First-principles data

* HfO2 in Pca21, Sr on Hf's site next to Y on Hf's site, charge 0, spin 1/2, about C1 symmetry, nucleus: Sr with 8 O at 2.33 to 2.86 Å, part of the defect, 2.47 Å from the atom with the most spin: PBEsol on HSE06 geometries (remark: a lower, rearranged state exists; the electron may be partly the host's own) ⁸⁷Sr quadrupolar coupling constant C_Q -83.6 MHz, local spin population from Voronoi analysis 0.000 electrons
* tetragonal SrTiO3 in I4/mcm, Hg_Ti, charge -1, spin 1/2, about C1 symmetry, nucleus: Sr with 11 O at 2.54 to 2.91 Å, 3.41 Å from the atom with the most spin, mean of 2 alike: r²SCAN on HSE06 geometries (remark: this charge is never the stable one; some of the distortion may be the host's own) ⁸⁷Sr quadrupolar coupling constant C_Q -14.9 MHz, local spin population from Voronoi analysis -0.002 electrons
* monoclinic ZrO2 in P21/c, (C_O–Sr_Zr) defect complex, charge +1, spin 1/2, on the O site with 3 Zr at a mean 2.09 Å, about C1 symmetry, nucleus: Sr with 6 O at 2.31 to 2.44 Å and 1 C at 2.54 Å, part of the defect, 2.54 Å from the atom with the most spin: DD-PBE0 on HSE06 geometries (remark: this charge is never the stable one) ⁸⁷Sr quadrupolar coupling constant C_Q 86.6 MHz, local spin population from Voronoi analysis 0.013 electrons